DFT results

Ni3Ca2O8 (C2/m); r2SCAN+U + SOC (remark: The undoped crystal's own electrons and holes change the coefficient by 10 μV/K or more up to 10¹⁹ per cm³ at 900 K, and the second set's often at heavier doping and lower temperature too. Those values hang on the gap, and on giving electrons and holes the same relaxation time. HSE06 gives these bands a gap of 2.47 eV); undoped Seebeck coefficient (best conducting, 600 K) -480 μV/K; undoped Seebeck coefficient (best conducting, 900 K) -390 μV/K; undoped Seebeck coefficient (second, 600 K) 145 μV/K; undoped Seebeck coefficient (second, 900 K) 71 μV/K; undoped Seebeck coefficient (third, 600 K) -782 μV/K; undoped Seebeck coefficient (third, 900 K) -374 μV/K
Mo2Ho2C3 (C2/m); r2SCAN + SOC (remark: The undoped crystal's own electrons and holes change the coefficient by 10 μV/K or more up to 10²¹ per cm³ at 300 K, up to 10²¹ at 600 K and up to 10²¹ at 900 K, and the second set's often at heavier doping and lower temperature too. Those values, of which some even have their sign reversed, hang on the overlap, and on giving electrons and holes the same relaxation time. r2SCAN can close a real gap); undoped Seebeck coefficient (300 K) -10 μV/K; undoped Seebeck coefficient (600 K) -15 μV/K; undoped Seebeck coefficient (900 K) -15 μV/K
orthorhombic Ni2BaP4; r2SCAN + SOC (remark: The undoped crystal's own electrons and holes change the coefficient by 10 μV/K or more up to 10²¹ per cm³ at 300 K, up to 10²¹ at 600 K and up to 10²¹ at 900 K, and the second set's often at heavier doping and lower temperature too. Those values hang on the overlap, and on giving electrons and holes the same relaxation time. r2SCAN can close a real gap. HSE06 gives these bands no gap); undoped Seebeck coefficient (a, 300 K) 3 μV/K; undoped Seebeck coefficient (a, 600 K) 7 μV/K; undoped Seebeck coefficient (a, 900 K) 11 μV/K; undoped Seebeck coefficient (b, 300 K) 5 μV/K; undoped Seebeck coefficient (b, 600 K) 9 μV/K; undoped Seebeck coefficient (b, 900 K) 13 μV/K
InS (R3m); r2SCAN + SOC; undoped Seebeck coefficient (900 K) -289 μV/K